First-principles data

YScPd$_{4}$Sn$_{2}$ in R$\bar{3}$m, rhombohedral; PET-OMAD-S (machine-learned potential); lowest optical phonon at the zone centre (negative if imaginary) 59.49 cm⁻¹
CaMg$_{5}$As$_{4}$ in P$\bar{3}$m1, trigonal; PET-OMAD-S (machine-learned potential); lowest optical phonon at the zone centre (negative if imaginary) 63.13 cm⁻¹
LaScIn in P4/nmm, tetragonal; PET-OMAD-S (machine-learned potential); lowest optical phonon at the zone centre (negative if imaginary) 52.51 cm⁻¹
Bi$_{3}$AsSe$_{2}$ in C2/c, monoclinic; PET-OMat-S (machine-learned potential) (remark: doubtful: it relaxed to a cell whose proportions differ from the given one's by over 8%); lowest optical phonon at the zone centre (negative if imaginary) 32.83 cm⁻¹
MoPd$_{8}$ in I4/mmm, tetragonal; MEAM (force field); lowest optical phonon at the zone centre (negative if imaginary) 107.4 cm⁻¹
Ba$_{2}$Pd$_{6}$CuP in R$\bar{3}$m, rhombohedral; PET-OMat-S (machine-learned potential); lowest optical phonon at the zone centre (negative if imaginary) 24.43 cm⁻¹
Y$_{5}$ZrSb$_{6}$ in C2/m, monoclinic; PET-MAD-S 1.6 (machine-learned potential); lowest optical phonon at the zone centre (negative if imaginary) 46.19 cm⁻¹
AuCu$_{3}$In in Imma, orthorhombic; PET-MAD-S 1.6 (machine-learned potential); lowest optical phonon at the zone centre (negative if imaginary) 47.08 cm⁻¹
GaAlNP in Pmc2$_{1}$, orthorhombic; MACE-MPA-0 (machine-learned potential); lowest optical phonon at the zone centre (negative if imaginary) 95.61 cm⁻¹
ScCo$_{2}$ZnGe$_{2}$ in P$\bar{3}$m1, trigonal; DFT (PBEsol); lowest optical phonon at the zone centre (negative if imaginary) 134.2 cm⁻¹
ordered YGa$_{0.2}$Al$_{0.8}$ in P4/mmm, tetragonal; DFT (PBEsol); lowest optical phonon at the zone centre (negative if imaginary) 67.02 cm⁻¹
MgRuIrGe in F$\bar{4}$3m, cubic; DFT (PBEsol); lowest optical phonon at the zone centre (negative if imaginary) 154.0 cm⁻¹
SrCaZnAs2 in Cmc21; PET-MAD-S 1.6 (machine-learned potential); lowest optical phonon at the zone centre (negative if imaginary) 79.95 cm⁻¹
Mg$_{3}$IrCu$_{2}$ in P$\bar{3}$m1, trigonal; SevenNet-l3i5 (machine-learned potential); lowest optical phonon at the zone centre (negative if imaginary) 50.36 cm⁻¹
V$_{3}$Mo$_{2}$Ru in Cmmm, orthorhombic; PET-MAD-S 1.6 (machine-learned potential); lowest optical phonon at the zone centre (negative if imaginary) 136.2 cm⁻¹
BaZnAl3 in I-4m2; MACE-MPA-0 (machine-learned potential); lowest optical phonon at the zone centre (negative if imaginary) 51.36 cm⁻¹